DFT results

1. 3C-silicon carbide, (001) biaxial strain, ε = -2.4%: revTPSS electron effective mass m* 0.28 m0; vs observed: unstrained SiC (zincblende, F-43m): electron mass 0.31 m_e
2. zinc-blende GaP (F-43m), at 1 GPa: PBE electron effective mass m* 0.32 m0; vs observed: GaP (F-43m): electron mass 0.25 m_e (n-type, cyclotron mass, B along [100], pulsed-field cyclotron resonance)
3. ceria (cerium dioxide) (Fm-3m, no. 225), (001) biaxial strain, ε = +1.5%: r2SCAN (remark: doubtful) electron effective mass m* 3.42 m0
4. ScAl2N3 (P3m1, no. 156), fixed GaAl2N3 cell: r2SCAN+SOC electron effective mass m* 1.05 m0